Relaxed structures from a DFT study of the step S-H* + HfCl4 → S-HfCl3* + HCl on zinc-blende ZnS(110), with one H2S for each top Zn, a third of them split into SH and H

They can include metastable forms, forms that only their symmetry keeps from distorting, and reference structures, such as a clean host or a free molecule. Many lattices were held, and may come from another functional. Learned potentials proposed many of the starting structures, and made any amorphous part.

A slab (3 Cl, 11 H, 1 Hf, 36 S and 30 Zn atoms), relaxed in r2SCAN+rVV10 with the first 24 atoms held:
81
Lattice="11.3905 0 0 0 10.7391 0 0 0 22" pbc="T T F"
S 1.895 3.932 4.759
S 5.694 3.935 4.752
S 9.492 3.94 4.75
S 1.895 9.301 4.759
S 5.688 9.309 4.75
S 9.487 9.304 4.752
Zn 0.001 4.998 5.33
Zn 3.793 4.993 5.326
Zn 7.592 4.996 5.322
Zn 3.789 10.368 5.33
Zn 7.589 10.366 5.322
Zn 11.387 10.363 5.326
Zn 1.89 2.691 6.708
Zn 5.689 2.686 6.693
Zn 9.492 2.686 6.687
Zn 1.901 8.06 6.708
Zn 5.689 8.055 6.687
Zn 9.491 8.056 6.693
S 3.791 1.343 6.824
S 7.591 1.341 6.817
S 11.386 1.336 6.819
S -0.001 6.712 6.823
S 3.794 6.706 6.819
S 7.59 6.71 6.817
Zn 11.362 0.001 8.741
S 1.89 3.991 8.727
S 5.701 4.019 8.653
S 9.491 3.996 8.661
Zn 3.786 5.346 8.736
Zn 7.612 5.359 8.719
Zn 11.377 5.354 8.745
S 1.879 9.376 8.662
S 5.691 9.357 8.67
S 9.488 9.363 8.679
Zn 3.8 10.708 8.702
Zn 7.587 10.729 8.738
Zn 5.688 2.666 10.525
Zn 1.885 7.934 10.476
S 3.79 1.36 10.557
S 7.593 1.367 10.6
S 11.378 1.379 10.6
Zn 9.483 2.762 10.64
S 3.797 6.663 10.628
S 7.606 6.703 10.592
Zn 5.698 8.057 10.618
Zn 9.512 8.073 10.63
Zn 1.891 2.711 10.703
S 11.378 6.629 10.674
S 1.903 9.477 12.264
Zn 3.943 10.661 12.348
Zn 11.268 0.008 12.44
S 5.61 4.174 12.385
Zn 7.715 5.327 12.432
Zn 7.596 10.602 12.364
S 5.74 9.294 12.541
S 9.439 3.888 12.643
Zn 11.298 5.204 12.571
S 9.491 9.328 12.556
Zn 3.575 5.518 12.673
S 1.88 3.891 12.778
H 2.118 8.655 13.333
H 5.637 3.343 13.447
H 10.881 7.857 13.674
H 6.725 7.731 13.778
S 3.992 1.301 14.182
S 7.634 1.396 14.333
S 3.532 7.104 14.303
S 0.033 1.262 14.391
S 7.453 6.74 14.402
S 11.209 6.767 14.42
H 1.17 7 14.398
H 8.983 1.41 14.511
H 6.333 6.152 14.868
H 0.203 0.226 15.228
H 4.113 0.38 15.15
H 7.426 0.426 15.242
Hf 2.075 2.758 15.29
H 3.171 6.287 15.308
Cl 3.943 4.063 15.993
Cl 0.497 4.269 16.163
Cl 2.112 1.24 17.078

A slab (3 Cl, 11 H, 1 Hf, 36 S and 30 Zn atoms), relaxed in rev-vdW-DF2 with the first 24 atoms held:
81
Lattice="11.3905 0 0 0 10.7391 0 0 0 22" pbc="T T F"
S 1.895 3.932 4.759
S 5.694 3.935 4.752
S 9.492 3.94 4.75
S 1.895 9.301 4.759
S 5.688 9.309 4.75
S 9.487 9.304 4.752
Zn 0.001 4.998 5.33
Zn 3.793 4.993 5.326
Zn 7.592 4.996 5.322
Zn 3.789 10.368 5.33
Zn 7.589 10.366 5.322
Zn 11.387 10.363 5.326
Zn 1.89 2.691 6.708
Zn 5.689 2.686 6.693
Zn 9.492 2.686 6.687
Zn 1.901 8.06 6.708
Zn 5.689 8.055 6.687
Zn 9.491 8.056 6.693
S 3.791 1.343 6.824
S 7.591 1.341 6.817
S 11.386 1.336 6.819
S -0.001 6.712 6.823
S 3.794 6.706 6.819
S 7.59 6.71 6.817
S 5.706 4.02 8.666
S 9.492 3.99 8.686
Zn 7.619 5.372 8.747
S 1.879 9.37 8.683
S 5.69 9.35 8.691
S 9.496 9.357 8.701
Zn 3.798 10.715 8.733
Zn 11.368 0.013 8.764
S 1.893 3.983 8.752
Zn 3.784 5.35 8.756
Zn 11.383 5.355 8.762
Zn 7.592 10.726 8.753
Zn 1.887 7.944 10.518
S 3.794 1.363 10.601
S 7.598 1.358 10.638
S 11.378 1.388 10.644
Zn 5.697 2.675 10.553
S 7.611 6.707 10.642
Zn 9.474 2.784 10.694
S 11.384 6.619 10.717
S 3.798 6.654 10.679
Zn 5.697 8.07 10.659
Zn 9.524 8.086 10.677
Zn 1.897 2.727 10.76
S 1.903 9.488 12.32
S 5.608 4.18 12.439
Zn 7.606 10.622 12.443
Zn 3.942 10.681 12.42
Zn 11.261 0.027 12.506
Zn 7.712 5.344 12.515
Zn 11.308 5.201 12.637
S 5.741 9.294 12.606
S 9.496 9.319 12.629
S 9.435 3.881 12.724
Zn 3.568 5.534 12.756
S 1.888 3.879 12.868
H 2.119 8.65 13.395
H 5.637 3.322 13.498
H 6.735 7.781 13.84
H 10.823 7.859 13.764
S 4.011 1.328 14.267
S 7.647 1.42 14.425
S 3.539 7.131 14.394
S 0.02 1.276 14.471
S 7.463 6.78 14.486
S 11.195 6.76 14.509
H 1.162 7.04 14.476
H 9.011 1.41 14.614
H 6.316 6.208 14.949
H 4.126 0.377 15.225
H 0.186 0.216 15.301
H 7.423 0.435 15.335
Hf 2.071 2.759 15.397
H 3.174 6.297 15.401
Cl 3.928 4.076 16.12
Cl 0.468 4.255 16.268
Cl 2.108 1.205 17.163

A slab (3 Cl, 11 H, 1 Hf, 36 S and 30 Zn atoms), relaxed in PBEsol with the first 24 atoms held:
81
Lattice="11.3905 0 0 0 10.7391 0 0 0 22" pbc="T T F"
S 1.895 3.932 4.759
S 5.694 3.935 4.752
S 9.492 3.94 4.75
S 1.895 9.301 4.759
S 5.688 9.309 4.75
S 9.487 9.304 4.752
Zn 0.001 4.998 5.33
Zn 3.793 4.993 5.326
Zn 7.592 4.996 5.322
Zn 3.789 10.368 5.33
Zn 7.589 10.366 5.322
Zn 11.387 10.363 5.326
Zn 1.89 2.691 6.708
Zn 5.689 2.686 6.693
Zn 9.492 2.686 6.687
Zn 1.901 8.06 6.708
Zn 5.689 8.055 6.687
Zn 9.491 8.056 6.693
S 3.791 1.343 6.824
S 7.591 1.341 6.817
S 11.386 1.336 6.819
S -0.001 6.712 6.823
S 3.794 6.706 6.819
S 7.59 6.71 6.817
S 5.706 4.019 8.635
S 1.88 9.38 8.649
S 1.897 3.984 8.717
S 9.496 3.997 8.65
Zn 3.788 5.337 8.716
Zn 11.389 5.341 8.723
Zn 7.618 5.355 8.71
S 5.691 9.362 8.654
S 9.493 9.358 8.667
Zn 3.798 10.705 8.698
Zn 7.595 10.714 8.715
Zn 11.364 10.734 8.722
S 3.793 1.351 10.547
Zn 5.695 2.648 10.486
Zn 1.892 7.951 10.462
S 7.603 1.355 10.573
S 11.37 1.377 10.577
Zn 9.47 2.769 10.628
S 0.005 6.63 10.64
S 3.803 6.675 10.596
S 7.604 6.709 10.573
Zn 5.707 8.069 10.592
Zn 9.525 8.055 10.603
Zn 1.89 2.691 10.677
S 5.593 4.164 12.327
S 1.934 9.483 12.257
Zn 7.67 5.351 12.438
Zn 7.654 10.619 12.36
Zn 3.958 10.682 12.368
Zn 11.285 10.72 12.398
Zn 11.286 5.21 12.529
S 5.772 9.325 12.511
S 9.524 9.296 12.531
S 9.412 3.918 12.607
Zn 3.564 5.483 12.6
S 1.855 3.881 12.738
H 2.153 8.613 13.317
H 5.559 3.29 13.382
H 6.724 7.847 13.635
H 10.834 7.841 13.624
S 4.001 1.429 14.119
S 3.5 7.062 14.237
S 11.366 1.289 14.307
S 7.745 1.384 14.289
S 7.309 6.771 14.342
H 1.207 7.003 14.298
H 9.135 1.423 14.398
S 11.226 6.739 14.371
H 6.047 6.326 14.643
H 0.113 0.275 15.196
H 7.626 0.384 15.202
H 4.215 0.586 15.159
Hf 2.006 2.78 15.234
H 3.184 6.205 15.25
Cl 3.797 4.102 16.058
Cl 0.377 4.221 16.107
Cl 2.051 1.188 16.951
